TbB$_4$ (terbium tetraboride) (#127) | SCAN | formation energy: -0.6 eV/atom